DFT results

Compound, Space group, System, Method, Result, measured
rhombohedral CoPtSi₄(112̄0), R3̄m, 7.8 Å film, r2SCAN+rVV10, γ_surf 1.7 J/m², -
orthorhombic MnCoSi(010), Pnma, 3.5 Å film, PET-OMat-S (machine-learned potential), γ_surf 2.2 J/m², -
tetragonal CdCr₂Se₄, I4₁/amd, "lead incorporated on the chromium sublattice, 1 in 8", PBE0, total spin moment per cell 20 μB; largest local magnetic moment (spin contribution) 3.253 μB, -
monoclinic InSe, C2/m, "sheet, 3 layers", PBE+D3, "calculated direct gap E_g,dir 1.525 eV", "bulk InSe (rhombohedral, R3m): smallest direct gap 1.35 eV"